We ran DFT (r2SCAN) on ZnTe (F-43m) with Cu on 3.12% of the Zn sites (5.6×10²⁰ cm⁻³) (periodic array of neutral dopants, at the undoped r2SCAN+rVV10 lattice) (remark: the same calculation in HSE06 missed its lab check) and found that its change from spin-orbit coupling in the optical effective mass (undoped host with as many holes in rigid bands) is 13 %.
We ran HSE06 ΔSCF on r2SCAN+rVV10 geometries on a Ga atom (in C2H6GaO; bonded to O and C, and to 2 O of the surface) of the adsorbed product of the step O-GaEt2* + H2O → O-GaEt(OH)* + C2H6 (earlier: GaEt3 binds at O-H and loses Et as C2H6) on hydroxylated rutile SnO2(110), with 4.7 terminal OH and 4.7 bridging OH per nm² (coverage 0.78 per nm²) (remark: its lab check passed, but had no case like this; its calibration, in a metal, may not carry over; the product may have lower forms) and found that its core-level Ga 2p3/2 binding energy (from the vacuum level of the adsorbate-free surface, calibrated to one measured line) is 1122.80 eV.
We ran HSE06 ΔSCF on r2SCAN+rVV10 geometries on a C atom (in C2H5; bonded to 2 H and C, and to Zn of the surface) of reacted AlEt3 (split into C4H10Al (on O) and C2H5 (on Zn)) on hydroxylated wurtzite ZnO(0001) (5.6 bridging OH/nm²) (surface concentration Γ = 0.92 nm⁻²) (remark: its lab check passed, but had no case like this; the slab has an unscreened polarization field; the slab's own field lowers the top's lines by roughly 0.2 eV against the substrate's; other products may be lower) and found that its core-level C 1s binding energy (from the vacuum level of the adsorbate-free surface, calibrated to one measured line) is 286.43 eV.
We ran HSE06-D3(BJ)//r2SCAN+rVV10 on a neutral S atom on Sb's site in clean (110) face of GaSb (surface cell area 1.58 nm²) (remark: r2SCAN+rVV10 missed its lab check; its electronic state is in doubt; may include the trapping of the dopant's carrier) and found that its segregation energy from the sixth atomic layer to the third atomic layer (negative if favourable) is -0.06 eV.